Computed values

With r2SCAN meta-GGA, we obtain for NbGa3 (Pm-3m) a net magnetic moment μ of 0.00 μB/atom.

Calculations on Ba7Eu(O2)8 (Cm) with PBE0 (remark: the magnetic order is undecided) yield a net magnetic moment μ of 0.29 μB/atom.

Calculations on LiCuO (I4/mmm) with HSE06 hybrid DFT yield a net magnetic moment μ of 0.00 μB/atom.

Calculations on Tm3Pt5 (Cmcm) with r2SCAN meta-GGA (remark: 4f moments left out) yield a net magnetic moment μ of 0.00 μB/atom.

With r2SCAN meta-GGA, we obtain for cubic Zr4Rh2N (No. 227) a net magnetic moment μ of 0.00 μB/atom.

Calculations on cubic Tb4Ir7Ge6 (No. 229) with r2SCAN meta-GGA (remark: 4f moments left out) yield a net magnetic moment μ of 0.00 μB/atom.

With HSE06 hybrid DFT, we obtain for Ga5As3Te3 (Cm) a net magnetic moment μ of 0.00 μB/atom.

Calculations on BiSb7(PO4)8 (Cm) with rev-vdW-DF2 yield a net magnetic moment μ of 0.00 μB/atom.

With r2SCAN meta-GGA, we obtain for tetragonal NdMn4Si2 (No. 136) (remark: 4f moments left out) a net magnetic moment μ of 0.00 μB/atom.

Calculations on monoclinic K3Bi2I6Br3 (No. 14) with r2SCAN+rVV10 yield a net magnetic moment μ of 0.00 μB/atom.

With r2SCAN meta-GGA, we obtain for hexagonal BaAgZn (No. 187) a net magnetic moment μ of 0.00 μB/atom.

With r2SCAN meta-GGA, we obtain for monoclinic Sc8CoNi2 (No. 12) (remark: the magnetic order is undecided) a net magnetic moment μ of 0.02 μB/atom.

With r2SCAN0, we obtain for cubic Ba8LaZr7O24 (No. 221) a net magnetic moment μ of 0.03 μB/atom.

With r2SCAN+rVV10, we obtain for monoclinic ZnInGeSb3 (No. 8) a net magnetic moment μ of 0.00 μB/atom.

Calculations on KLi3Al4Se6 (C2/m) with r2SCAN+rVV10 yield a net magnetic moment μ of 0.00 μB/atom.

Calculations on L12 TaCo3 (No. 221) with r2SCAN meta-GGA yield a net magnetic moment μ of 0.46 μB/atom.

With r2SCAN meta-GGA, we obtain for Zn3As2O6 (Pbam) a net magnetic moment μ of 0.00 μB/atom.

Calculations on orthorhombic Ca23ZnTi4O32 (No. 65) with PBE0 yield a net magnetic moment μ of 0.00 μB/atom.

With rev-vdW-DF2, we obtain for rhombohedral YInSe3 (No. 160) a net magnetic moment μ of 0.00 μB/atom.

Calculations on antifluorite Na2S (No. 225) with r2SCAN+rVV10 yield a net magnetic moment μ of 0.00 μB/atom.

Calculations on orthorhombic NaBa2O (No. 67) with r2SCAN meta-GGA yield a net magnetic moment μ of 0.00 μB/atom.

Calculations on CuNbTe2 (P21/m) with r2SCAN+rVV10 yield a net magnetic moment μ of 0.00 μB/atom.

Calculations on orthorhombic ZrNiZn4 (No. 51) with r2SCAN meta-GGA yield a net magnetic moment μ of 0.00 μB/atom.

With r2SCAN meta-GGA, we obtain for monoclinic InAl2P3 (No. 9) a net magnetic moment μ of 0.00 μB/atom.

Calculations on RaPt5 (P6/mmm) with r2SCAN meta-GGA yield a net magnetic moment μ of 0.00 μB/atom.

Calculations on orthorhombic Sc3Ni4Si4 (No. 71) with r2SCAN meta-GGA yield a net magnetic moment μ of 0.00 μB/atom.

With r2SCAN meta-GGA, we obtain for triclinic Y16FeSe15S16 (No. 1) (remark: the magnetic order is undecided) a net magnetic moment μ of 0.06 μB/atom.

Calculations on L10 MnGa with r2SCAN meta-GGA yield a net magnetic moment μ of 0.00 μB/atom.

With r2SCAN+rVV10, we obtain for D019 Ti3In (P63/mmc) a net magnetic moment μ of 0.00 μB/atom.

Calculations on YMnCo3B (P6/mmm) with r2SCAN meta-GGA yield a net magnetic moment μ of 0.00 μB/atom.

Calculations on monoclinic Ag24SbP7Se32 (No. 8) with HSEsol yield a net magnetic moment μ of 0.00 μB/atom.

Calculations on tetragonal Y7NbV8O32 (No. 82) with r2SCAN meta-GGA yield a net magnetic moment μ of 0.00 μB/atom.